Simulation summary

r2SCAN meta-GGA run on LiCaSbO4 (space group P2/m) finished: density = 4.30 g/cm³, cohesive energy = 4.73 eV/atom
r²SCAN+rVV10 run on magnesium phosphide Mg3P2 (space group P-3m1) finished: density = 2.33 g/cm³, energy above competing phases = 28 meV/atom, cohesive energy = 3.30 eV/atom; vs lab value: Mg3P2 (Ia-3): density = 2.055 g/cm³
GGA-PBE run on Ca2BN5 (space group R-3m) finished: density = 2.12 g/cm³, energy above competing phases = 21 meV/atom, cohesive energy = 5.29 eV/atom
r²SCAN+D4 run on LiAsO3 (space group C2/c) finished: density = 3.79 g/cm³, energy above competing phases = 39 meV/atom; vs lab value: density = 3.66 g/cm³ (single crystal, pycnometry)
GGA-PBE run on LaPaN2Te (space group I4mm) finished: density = 8.23 g/cm³, cohesive energy = 6.53 eV/atom
r2SCAN meta-GGA run on cesium silver copper oxide Cs2AgCuO2 (space group Pnnm) finished: density = 4.64 g/cm³, energy above competing phases = 17 meV/atom, cohesive energy = 3.26 eV/atom
r2SCAN meta-GGA run on Sc2O2S (space group P-3m1) finished: density = 3.79 g/cm³, energy above competing phases = 7 meV/atom
r²SCAN+rVV10 run on potassium copper fluoride KCu2F4 (space group P-1) finished: density = 3.83 g/cm³, energy above competing phases = 179 meV/atom, cohesive energy = 3.77 eV/atom, states at Fermi level = 0.86 per eV per atom
r²SCAN+rVV10 run on potassium osmium iodide K2OsI6 (space group I4/mmm) finished: density = 5.07 g/cm³, cohesive energy = 2.82 eV/atom
r2SCAN meta-GGA run on MnRh2Al4 intermetallic (space group R-3m) finished: density = 5.93 g/cm³, energy above competing phases = -8 meV/atom, cohesive energy = 4.88 eV/atom, states at Fermi level = 0.28 per eV per atom
r²SCAN+U run on cobalt fluoride Co2F7 (space group Cmcm) finished: density = 3.66 g/cm³, energy above competing phases = 41 meV/atom
r2SCAN meta-GGA run on LuBiO3 (space group R3c) finished: density = 9.41 g/cm³, cohesive energy = 5.56 eV/atom
r2SCAN meta-GGA run on potassium silver fluoride K2Ag2F9 (space group C2/m) finished: density = 3.43 g/cm³, energy above competing phases = 69 meV/atom, cohesive energy = 2.91 eV/atom
r2SCAN meta-GGA run on Ca3AsCl3 (space group Pm-3m) finished: density = 2.64 g/cm³, energy above competing phases = -43 meV/atom, cohesive energy = 4.17 eV/atom
r²SCAN+U run on zinc nickel oxide ZnNi4O5 (space group R3m) finished: density = 6.54 g/cm³, states at Fermi level = 0.061 per eV per atom
r2SCAN meta-GGA run on NbW8Mo intermetallic (space group R3m) finished: density = 17.17 g/cm³, energy above competing phases = -6 meV/atom, cohesive energy = 7.61 eV/atom, states at Fermi level = 0.38 per eV per atom
r²SCAN+rVV10 run on TlPb2Te4 (space group P-3m1) finished: density = 7.86 g/cm³, energy above competing phases = 42 meV/atom, cohesive energy = 2.97 eV/atom, states at Fermi level = 0.04 per eV per atom
r²SCAN+rVV10 run on cubic CdTe finished: density = 5.72 g/cm³, cohesive energy = 2.42 eV/atom; vs lab value: density = 5.86 g/cm³ (cubic), cohesive energy = 2.06 eV per atom (heats of formation)
r2SCAN meta-GGA run on YMgGa (space group P-62m) finished: density = 4.50 g/cm³, energy above competing phases = -50 meV/atom, cohesive energy = 3.47 eV/atom, states at Fermi level = 0.11 per eV per atom
r²SCAN+rVV10 run on Nd(OH)3·H2O (space group P21/m) finished: density = 3.95 g/cm³, energy above competing phases = 43 meV/atom
r²SCAN+U run on magnesium nickel oxide Mg2Ni3O8 (space group C2/m) finished: density = 4.68 g/cm³
r²SCAN+rVV10 run on potassium cadmium zinc sulfide K4CdZnS4 (space group I-4) finished: density = 2.98 g/cm³, energy above competing phases = 58 meV/atom, cohesive energy = 3.07 eV/atom
r2SCAN meta-GGA run on sodium iron osmium oxide Na2FeOsO6 (space group P2_1/c) finished: density = 5.97 g/cm³, energy above competing phases = 5 meV/atom, cohesive energy = 4.72 eV/atom, states at Fermi level = 0.21 per eV per atom
HSEsol run on RbTaS3 (space group P63/mmc) finished: density = 4.75 g/cm³, energy above competing phases = 68 meV/atom